First-principles data

r²SCAN run on amorphous In-Ga-Zn-O (In:Ga:Zn = 3:2:1), O atom (bonded to 2 In and 1 Ga; 3.01 Å from the defect) at interstitial H (charge +1; as a hydroxyl; nearest metals Ga at 2.4 Å, In at 2.5 Å, In at 2.8 Å, In at 2.9 Å and In at 3.0 Å) (remark: such values missed their lab check; a learned potential made the glass) finished: C_Q(¹⁷O) = 4.64 MHz, electric field gradient asymmetry parameter = 0.65
r2SCAN with semicore states run on amorphous In-Ga-Zn-O (In:Ga:Zn = 1:1:4), O atom (bonded to 4 Zn at 1.95 to 2.02 Å), no defects, quench #6 (remark: such values missed their lab check; a learned potential made the glass) finished: C_Q(¹⁷O) = 1.93 MHz
LAK on r2SCAN geometries run on a-GaZnO (Ga:Zn = 5:1), O atom (bonded to 3 Ga; 3.18 Å from the defect) at interstitial H (charge -1; as a hydroxyl; nearest metals Ga at 2.3 Å, Ga at 2.4 Å, Ga at 2.6 Å, Zn at 2.7 Å and Ga at 3.1 Å) (remark: such values missed their lab check; a learned potential made the glass; metals trap two of the electrons) finished: C_Q(¹⁷O) = 5.21 MHz
HSE06 on r2SCAN geometries run on amorphous In2O3, O atom (bonded to 4 In; 2.70 Å from the defect) at an O vacancy (charge 0; the missing O was bonded to 4 In; nearest metals In at 1.9 Å, In at 2.0 Å, In at 2.4 Å, In at 2.5 Å and In at 3.6 Å) (remark: such values missed their lab check; a learned potential made the glass; it may ionize in a larger cell) finished: C_Q(¹⁷O) = -2.20 MHz
LAK on r2SCAN geometries run on a-GaZnO (Ga:Zn = 2:1), O atom (bonded to 1 Ga and 2 Zn; 2.30 Å from the defect) at an O vacancy (charge +2; the missing O was bonded to 2 Ga and 2 Zn; nearest metals Ga at 2.2 Å, Zn at 2.4 Å, Ga at 2.4 Å, Zn at 2.7 Å and Zn at 2.8 Å) (remark: such values missed their lab check; a learned potential made the glass) finished: C_Q(¹⁷O) = 5.12 MHz
LAK on r2SCAN geometries run on amorphous In-Ga-Zn-O (In:Ga:Zn = 1:4:1), O atom (bonded to 1 In and 2 Ga at 1.97 to 2.07 Å), no defects, quench #5 (remark: such values missed their lab check; a learned potential made the glass) finished: C_Q(¹⁷O) = 3.00 MHz
r²SCAN run on a-InGaO (In:Ga = 1:1), O atom (bonded to 1 In and 2 Ga; 3.11 Å from the defect) at an O vacancy (charge +2; the missing O was bonded to 1 In and 2 Ga; nearest metals Ga at 2.2 Å, Ga at 2.3 Å, In at 2.5 Å, Ga at 2.8 Å and Ga at 3.6 Å) (remark: such values missed their lab check; a learned potential made the glass) finished: C_Q(¹⁷O) = 4.11 MHz, electric field gradient asymmetry parameter = 0.43
LAK on r2SCAN geometries run on amorphous In-Ga-Zn-O (In:Ga:Zn = 2:1:2), O atom (bonded to 3 In and 1 Zn at 2.09 to 2.34 Å), no defects, quench #5 (remark: such values missed their lab check; a learned potential made the glass) finished: C_Q(¹⁷O) = 2.45 MHz
LAK on r2SCAN geometries run on a-InGaO (In:Ga = 2:1), O atom (bonded to 1 In and 2 Ga; 3.28 Å from the defect) at interstitial H (charge -1; as H on metal; nearest metals In at 1.9 Å, In at 2.3 Å, Ga at 3.0 Å, Ga at 3.1 Å and In at 3.2 Å) (remark: such values missed their lab check; a learned potential made the glass; usually not the lowest form at this charge) finished: C_Q(¹⁷O) = 5.63 MHz
LAK on r2SCAN geometries run on a-InZnO (In:Zn = 5:1), O atom (bonded to 3 In and 1 Zn; 3.29 Å from the defect) at an O vacancy holding one H (charge +1; as H on metal; the missing O was bonded to 2 In and 2 Zn; nearest metals Zn at 1.9 Å, In at 2.2 Å, In at 2.3 Å, Zn at 2.7 Å and In at 3.8 Å) (remark: such values missed their lab check; a learned potential made the glass; the sign means little, as η is near 1) finished: C_Q(¹⁷O) = 2.60 MHz
HSE06 on r2SCAN geometries run on amorphous In-Ga-Zn oxide (In:Ga:Zn = 2:3:1), O atom (neighbours Ga at 1.86 Å (which has 5 O), Ga at 1.91 Å (5 O), Zn at 2.03 Å (4 O); 2.8 Å from the defect) at an O vacancy holding one H (charge +1; as H on metal; the missing O was bonded to 1 In, 1 Ga and 1 Zn; nearest metals In at 1.7 Å, Zn at 2.1 Å, Ga at 2.4 Å, In at 3.2 Å and In at 3.4 Å) (remark: such values missed their lab check; a learned potential made the glass; includes a lasting rearrangement of the glass) finished: C_Q(¹⁷O) = 6.86 MHz, electric field gradient asymmetry parameter = 0.35
LAK on r2SCAN geometries run on a-InGaO (In:Ga = 1:5), O atom (bonded to 2 In and 1 Ga at 1.81 to 2.11 Å), no defects, quench #6 (remark: such values missed their lab check; a learned potential made the glass) finished: C_Q(¹⁷O) = 4.90 MHz